Simulation summary

Compound	Case	Method	Remark	Bader charge of the H atom [e]
interstitial hydrogen in a monoclinic HfO2(010) stack between TiN(001) electrodes	interface 1, 3.1 Å on the electrode side, density per area 9.4×10¹³ cm⁻²	GGA-PBEsol	one site in one model	-0.32